First-principles data

Compound & Case & Method & Maximum bond angle θ(O-Ti-S) [degrees] \\
\hline
gaseous Ti(OMe)4(SMe2)⁻ & doublet, anion of: (dimethyl sulfide)tetramethoxotitanium & ωB97X-D3(BJ) & 180 \\